{"compound": "clean (110) facet of W", "system": "Si2Cl6 adsorbed on a full inhibitor layer of butanethiol (bound by BuSH → C4H9S* + ½ H2; 6.1 per nm²), slab cell with a surface area of 1.48 nm²", "method": "optB88-vdW//r2SCAN+rVV10", "remark": "not checked against measurements", "molecular ΔE_ads (negative for binding) [eV]": -0.49}